Computed values

Q: What does PBEsol give for tetragonal Sc4ZrRh5 (space group No. 123)?
A: The electronic density of states near the Fermi level (within about 0.4 eV) is 0.569 states/eV per atom.

Q: What does r2SCAN give for the (001) facet of monoclinic TaW2Mo8 (space group No. 12) (thickness t = 11.9 Å)?
A: The vacuum work function is 3.97 eV.

Q: What does r2SCAN give for the (010) facet of orthorhombic NbRu4CuAl4 (space group No. 38) (thickness t = 6.3 Å)?
A: The vacuum work function is 4.73 eV.

Q: What does HSE06 give for a Hg_{In} center in orthorhombic MgAg2InF7 (space group No. 74) (substitution level 1/4)?
A: The calculated max. energy gap near EF is 2.661 eV, the calculated HOMO-LUMO gap is 0.194 eV, the total spin magnetic moment of the cell is 1 μ_B and the largest local spin magnetic moment μ_spin is 0.537 μ_B.

Q: What does r2SCAN give for a Te_{I} center in hexagonal SrCaNI (space group No. 186) (substitution level 1/8) (remark: doubtful: the moment doesn't fit the electron count, so bands are partly filled on this k-mesh)?
A: The total spin magnetic moment of the cell is 0.776 μ_B and the largest local spin magnetic moment μ_spin is 0.290 μ_B.

Q: What does MVS give for Ga substituting for Ni in Mg4NiO5 (space group C2/m) (1 in 5)?
A: The total spin magnetic moment of the cell is 7 μ_B and the largest local spin magnetic moment μ_spin is 1.541 μ_B.

Q: What does PBEsol give for a v_{F} (q = 0) center (site 5 of 5) in triclinic Pd2F5 (space group No. 2) (28-atom supercell, F-rich conditions)?
A: The energy of formation is 2.74 eV.

Q: What does r2SCAN give for the (010) surface of Rb4IrO4 (space group C2/m) (9.7 Å film)?
A: The EA is 2.96 eV.

Q: What does LDA+U give for a Pt_{Cr} center in monoclinic KCrO2 (space group No. 12) (substitution level 1/8)?
A: The largest local spin magnetic moment μ_spin is 2.873 μ_B.

Task: estimate the HSE06 result for the (11-20) facet of hexagonal ordered ZrZnGa0.5Al0.5 (space group No. 187) (thickness t = 8.5 Å).
Answer: vacuum work function 4.47 eV

Q: What does PBEsol give for the (110) facet of tetragonal BaSr2In3 (space group No. 123) (thickness t = 8.6 Å)?
A: The calculated bandgap energy is 0.00 eV.

Q: What does r2SCAN+D3(BJ) give for Sb6Se2Te7 (space group Cm)?
A: The formation enthalpy is -0.16 eV atom⁻¹.